With PBE, we obtain for FeMgO2 in C2/m (remark: not the ground state) a theoretical band gap of 0.00 eV.
Calculations on K1 Ni2 O4 Rb3 in Amm2 with WC yield a theoretical band gap of 0.92 eV.
Calculations on Hf1 N4 Nb2 Ta1 in P3m1 with AM05 yield a theoretical band gap of 0.00 eV.
Calculations on HfTiSi2C4 in P3m1 (-3% biaxial strain in the (0001) plane) with B3LYP yield a theoretical band gap of 2.17 eV.